DFT results

Crystal & System & Method & Remark & Result \\
\hline
non-polar orthorhombic (Pbcn) Hf0.5Zr0.5O2 with Se on 1.56% of the anion sites & stress-free, one quasi-random Hf16Zr16O63Se cell & r2SCAN+rVV10 & - & CN_eff(Hf) 5.8; mean bond distance of Hf to its bonded neighbours 2.082 Å; CN_eff(Zr) 5.6; mean bond distance of Zr to its bonded neighbours 2.103 Å; CN_eff(O) 2.9; mean bond distance of O to its bonded neighbours 2.092 Å \\
S-substituted tetragonal Hf$_{0.5}$Zr$_{0.5}$O$_2$ (P42/nmc) with S on 1.56% of the anion sites & fully relaxed Hf$_{16}$Zr$_{16}$O$_{63}$S supercell, one special quasi-random structure & r2SCAN+rVV10 & - & CN_eff(Hf) 6.4; mean bond distance of Hf to its bonded neighbours 2.132 Å; CN_eff(Zr) 6.2; mean bond distance of Zr to its bonded neighbours 2.139 Å; CN_eff(O) 3.2; mean bond distance of O to its bonded neighbours 2.135 Å \\
RP-type layered perovskite Sr$_5$Hf$_4$O$_{13}$ & stress-free, space group Cmc21 & r2SCAN+rVV10 & not checked against measurements & CN_eff(Hf) 6; maximum atomic displacement of Hf relative to its ideal position 0.10 Å; maximum atomic displacement of O relative to its ideal position 0.43 Å \\